Calculations on the band of the rock of CH3 bonded to Si (mixed with the antisymmetric Si-C stretch of CH3 bonded to Si; the 2nd highest in wavenumber of 3 such; 2 modes per cell) at the reacting site before the step O-SiMe3* + InMe3 → O-InMe2* + SiMe4 (earlier: SiMe3(NMe2) binds at O-H and loses NMe2 as HNMe2) on α-cristobalite SiO$_{2}$(101) with a single-silanol density of 4.9 nm⁻² (cell covering 1.6 square nanometres) with rev-vdW-DF2 (remark: such values missed their lab check in r2SCAN+rVV10) yield an intensity-weighted average harmonic wavenumber of 748 cm^-1.
Calculations on a gain peak (mostly the N-H stretch of hydrogen-bonded NH bonded to two Si) in the infrared difference spectrum (after less before, reacting groups only, field normal to the surface, 20 cm-1 line width) of the step N-H* + SiMe3Cl → N-SiMe3* + HCl on β-Si$_{3}$N$_{4}$(0001) with 6.0 NH$_{2}$/nm² and 6.0 NH/nm² (cell covering 1.5 square nanometres) with r²SCAN+rVV10 (remark: such values missed their lab check in r2SCAN+rVV10; the product may have lower forms) yield a harmonic wavenumber of 3272 cm^-1.